At the r2SCAN meta-GGA level, Pb incorporated on the Cu sublattice (Pb_{Cu}) in Cu2CrGaO4 in No. 12 (1 out of 8) shows a substitutional energy of 1.4 eV.
At the DFT-LDA level, Te incorporated on the Se sublattice (Te_{Se}) in ordered ZnS0.75Se0.25 in No. 186 (1 out of 6) (remark: doubtful: it includes the strain energy of another functional's geometry) shows a substitutional energy of 0.9 eV.
According to r2SCAN+rVV10, Co incorporated on the Fe sublattice (Co_{Fe}) in SrSc2FeO6 in No. 148 (1 out of 4) (remark: doubtful: the cells may differ in a second way, such as a distortion that only some of them made, so their differences needn't come from the stated change) has a substitutional energy of 1.1 eV.
According to GGA-PBEsol, Mg incorporated on the Co sublattice (Mg_{Co}) in Heusler NbCo2Al (1 out of 16) has a substitutional energy of 1.9 eV.